First-principles data

Compound & System & Functional & Remark & Result \\
\hline
Σ3 (111)[1-10] symmetric tilt grain boundary in bcc Mo & loaded normal to the GB at 0 K, lateral dimensions fixed, 30-site bicrystal, minimum width 4.5 Å, GB spacing 14 Å, 520 eV cutoff, strain relative to the clean bicrystal length, tension positive & r2SCAN meta-GGA & not fully relaxed & normal traction at 22.5% strain 25.9 GPa; normal traction at 24% strain 26.2 GPa \\
Σ5 (210)[001] symmetric tilt grain boundary in fcc Cu & loaded normal to the GB at 0 K, lateral dimensions fixed, 30-site bicrystal, minimum width 3.6 Å, GB spacing 12 Å, 450 eV cutoff, strain relative to the clean bicrystal length, tension positive & r2SCAN meta-GGA & - & normal traction at 0% strain 0.1 GPa; normal traction at 3% strain 5.1 GPa; normal traction at 6% strain 9.4 GPa; normal traction at 9% strain 12.8 GPa; normal traction at 12% strain 15.6 GPa; normal traction at 15% strain 17.8 GPa \\